Simulation summary

## RuCo2Ni3Si3 (space group Amm2, No. 38)
DFT-PBE results
density of states within about 0.2 eV of the Fermi energy: 0.733 states/eV per atom

## TiMoS4 (space group P-6m2, No. 187), biaxial ε∥ = -3%, (0001) plane
r²SCAN+rVV10 results
remark: doubtful
density of states within about 0.2 eV of the Fermi energy: 0.111 states/eV per atom

## ordered ScSe0.75S0.25 (space group Pm-3m, No. 221)
DFT-PBE results
remark: doubtful
density of states within about 0.2 eV of the Fermi energy: 0.564 states/eV per atom

## CuS (space group P4_2/mmc, No. 131)
DFT-PBEsol results
density of states within about 0.2 eV of the Fermi energy: 0.373 states/eV per atom
average Fermi velocity: 6.523 10⁵ m/s

## Mg2Pb3As3 (space group P4mm)
DFT-PBEsol results
remark: doubtful
density of states within about 0.2 eV of the Fermi energy: 0.470 states/eV per atom

## Sr2TiVTe6 (space group P-3m1)
DFT-r2SCAN results
density of states within about 0.2 eV of the Fermi energy: 0.830 states/eV per atom
DOS spin polarization near EF: 44.86 %
largest local spin magnetic moment μ_spin: 1.752 μB

## orthorhombic OsB2 (space group Pmmn), at 12 GPa
SCAN results
density of states within about 0.2 eV of the Fermi energy: 0.178 states/eV per atom

## Al4Se3 (space group R-3m, No. 166)
rev-vdW-DF2 results
density of states within about 0.2 eV of the Fermi energy: 0.366 states/eV per atom

## Cu (space group Fm-3m), +0.8% biaxial strain in the (001) plane
DFT-r2SCAN results
density of states within about 0.2 eV of the Fermi energy: 0.292 states/eV per atom
average Fermi velocity: 11.38 10⁵ m/s

## B2 CoAl (space group Pm-3m, No. 221)
DFT (LDA) results
density of states within about 0.2 eV of the Fermi energy: 0.426 states/eV per atom
average Fermi velocity: 3.271 10⁵ m/s

## fcc Ni
PW91 results
density of states within about 0.2 eV of the Fermi energy: 1.595 states/eV per atom
average Fermi velocity: 2.915 10⁵ m/s
DOS spin polarization near EF: -78.67 %
largest local spin magnetic moment μ_spin: 0.642 μB
expt.: ordered moment = 0.6 μB (fcc, for Ni, 0 K, neutron diffraction)

## YNbMo2 (space group P2/m, No. 10)
DFT-PBEsol results
density of states within about 0.2 eV of the Fermi energy: 1.000 states/eV per atom

## Pd2Si (space group Fm-3m, No. 225), biaxial ε∥ = +1.5%, (001) plane
DFT-PBEsol results
density of states within about 0.2 eV of the Fermi energy: 0.460 states/eV per atom
average Fermi velocity: 6.754 10⁵ m/s
energy relative to the unstrained structure: -0.870 meV/atom
direction-averaged in-plane stress σip (positive for tension): 1.694 GPa

## Ti4WC5 (space group R-3m)
DFT-PBE results
density of states within about 0.2 eV of the Fermi energy: 0.251 states/eV per atom

## CSi9 (space group I-4m2, No. 119)
DFT-PBEsol results
remark: doubtful
density of states within about 0.2 eV of the Fermi energy: 0.051 states/eV per atom

## Pt2GeSi (space group Pmc21), +3% biaxial strain in the (001) plane, other dimensions held
DFT-PBE results
density of states within about 0.2 eV of the Fermi energy: 0.291 states/eV per atom
energy relative to the unstrained structure: 26.98 meV/atom
direction-averaged in-plane stress σip (positive for tension): 8.216 GPa

## Pt3Ag (space group Pm-3m)
DFT-r2SCAN results
remark: doubtful
density of states within about 0.2 eV of the Fermi energy: 0.882 states/eV per atom

## LuPb2 (space group I4/mmm, No. 139)
TPSS results
density of states within about 0.2 eV of the Fermi energy: 0.866 states/eV per atom

## face-centered cubic Pd
DFT-PBEsol results
density of states within about 0.2 eV of the Fermi energy: 2.136 states/eV per atom
average Fermi velocity: 2.967 10⁵ m/s
Hill shear modulus: 51.42 GPa
Hill-averaged Young's modulus: 142.4 GPa
second-order elastic constant C11: 245.6 GPa
second-order elastic constant C12: 186.8 GPa
expt.: shear modulus = 48.1 GPa (293 K), Young's modulus = 121 GPa, C11 = 221 GPa (fcc, single crystal), C12 = 176 GPa (cubic, single crystal)

## SnGe2Si5 (space group P3m1), -1.6% biaxial strain in the (0001) plane
rev-vdW-DF2 results
density of states within about 0.2 eV of the Fermi energy: 0.140 states/eV per atom

## Ta2WCN2 (space group P3m1, No. 156)
DFT-PBEsol results
density of states within about 0.2 eV of the Fermi energy: 0.113 states/eV per atom
isotropically averaged Drude plasma energy: 1.585 eV
intraband plasma frequency ωp (E ∥ ab): 1.774 eV
Drude ħω_p (c-axis component): 1.116 eV
⟨ρλ⟩ (orientational average): 64.82 10⁻¹⁶ Ω m²
resistivity–mean free path product in the basal plane: 53.11 10⁻¹⁶ Ω m²

## AgCu4 (space group C2/m), -1% biaxial strain in the (100) plane
DFT-PBEsol results
density of states within about 0.2 eV of the Fermi energy: 0.286 states/eV per atom
energy relative to the unstrained structure: 1.655 meV/atom
direction-averaged in-plane stress σip (positive for tension): -2.076 GPa

## IrWO5 (space group Amm2, No. 38), +2% uniaxial deformation along [010]
DFT-r2SCAN results
density of states within about 0.2 eV of the Fermi energy: 0.230 states/eV per atom
energy relative to the unstrained structure: 6.243 meV/atom
uniaxial stress (tension positive): 7.678 GPa

## HfCrN2 (space group P3m1, No. 156), constrained to the HfWN2 lattice
DFT-PBEsol results
density of states within about 0.2 eV of the Fermi energy: 0.717 states/eV per atom
average Fermi velocity: 2.541 10⁵ m/s
DOS spin polarization near EF: -24.28 %
largest local spin magnetic moment μ_spin: 2.210 μB